r2SCAN+rVV10 predicts that the reaction Ge-O + H2 → Ge-H + H-O of one molecule with one Ge-O bond in amorphous phase of GeO2 (at the saddle point for breaking a typical 1.75 Å bond between the Ge under attack (4 O neighbors) and the leaving O (2 Ge neighbors, bond angle 132°)) (remark: a learned potential made the glass; reducing the cations instead may be far more favourable) has a partial charge of the attacked germanium from Bader analysis of 2.42 e, an AIM charge on the departing oxygen atom of -1.25 e, a Bader charge on the attacking H atom of the molecule of -0.38 e and a transferred-H Bader charge of 0.47 e. r2SCAN+rVV10 gives the reaction Ge-S + HF → Ge-F + H-S of one molecule with one Ge-S bond in amorphous GeS2 (at one 2.27 Å bond picked as typical, with the attacked Ge bonded to 4 S, and the leaving S to 2 Ge at an angle of 82° to the bond, in the product) (remark: a learned potential made the glass) a partial charge of the attacked germanium from Bader analysis of 1.66 e, an AIM charge on the departing sulfur atom of -0.34 e, a Bader charge q of the F from the incoming molecule of -0.75 e and a transferred-H Bader charge of 0.03 e.